DFT results

cubic Y2O3 (Ia-3), vacancy of O next to a vacancy of Y, charge -2, spin 1/2, on the Y site with 6 O at a mean 2.28 Å, about C1 symmetry, nucleus: Y with 5 O at 2.11 to 2.34 Å, 3.7 Å from the atom with the most spin
functional: HSE06
remark: hardly checked against measurements for such a metal; the orbital term is left out, and may be large; the isotropic part lacks core polarization
⁸⁹Y principal hyperfine coupling constant (smallest in magnitude): -27.5 MHz
⁸⁹Y principal hyperfine coupling constant (intermediate in magnitude): -27.8 MHz
largest-magnitude principal component of A(⁸⁹Y): -38.8 MHz

HfZrO4 (Pc, monoclinic), pair made of Hf-site Ta and Hf-site Y, polar orthorhombic phase, Hf and Zr in alternate (001) planes, charge +1, spin 1/2, about C1 symmetry, nucleus: Y with 7 O at 2.15 to 2.42 Å, part of the defect, 4.64 Å from the atom with the most spin
functional: HSE06
remark: a lower, rearranged state exists; the isotropic part lacks core polarization
⁸⁹Y principal hyperfine coupling constant (smallest in magnitude): -1.28 MHz
⁸⁹Y principal hyperfine coupling constant (intermediate in magnitude): -1.31 MHz
largest-magnitude principal component of A(⁸⁹Y): -6.21 MHz

wurtzite AlN (P63mc), Y on Al's site next to interstitial N, charge +1, spin 1, about C1 symmetry, nucleus: Y with 6 N at 2.14 to 2.64 Å, part of the defect, 2.31 Å from the atom with the most spin
functional: HSE06
remark: the isotropic part lacks core polarization
⁸⁹Y principal hyperfine coupling constant (smallest in magnitude): 2.38 MHz
⁸⁹Y principal hyperfine coupling constant (intermediate in magnitude): 8.81 MHz
largest-magnitude principal component of A(⁸⁹Y): 9.11 MHz

monoclinic ZrO2, pair made of Zr-site Y and a H interstitial defect, charge -1, spin 1/2, about C1 symmetry, nucleus: Y with 7 O at 2.16 to 2.36 Å, part of the defect, 4.25 Å from the atom with the most spin
functional: HSE06
remark: hardly checked against measurements for such a metal; this charge is never the stable one; the isotropic part lacks core polarization
⁸⁹Y principal hyperfine coupling constant (smallest in magnitude): -0.02 MHz
⁸⁹Y principal hyperfine coupling constant (intermediate in magnitude): -0.03 MHz
largest-magnitude principal component of A(⁸⁹Y): -0.12 MHz

corundum (Al2O3), pair made of Al-site La and Al-site Y, charge +1, spin 1/2, about C1 symmetry, nucleus: Y with 10 O at 2.02 to 3.06 Å, part of the defect, 2.51 Å from the atom with the most spin
functional: HSE06
remark: the isotropic part lacks core polarization
⁸⁹Y principal hyperfine coupling constant (smallest in magnitude): 7.00 MHz
⁸⁹Y principal hyperfine coupling constant (intermediate in magnitude): 7.82 MHz
largest-magnitude principal component of A(⁸⁹Y): 8.04 MHz